Computed values

r2SCAN on HSE06 geometries run on hexagonal lanthanum oxide [P-3m1], substitutional iron impurity at the lanthanum site, net charge +2, electron spin 7/2, roughly Cs local symmetry finished: net spin on all the Fe atoms = 4.07 electrons, net spin on all the La atoms = 0.03 electrons, net spin on all the O atoms = 2.90 electrons
DD-PBE0 on HSE06 geometries run on wurtzite GaN [P63mc], Fe on Ga's site next to interstitial N, charge +2, spin 2, about C1 symmetry (remark: may be spin-contaminated) finished: net spin on all the Fe atoms = 3.68 electrons, net spin on all the Ga atoms = 0.07 electrons, net spin on all the N atoms = 0.25 electrons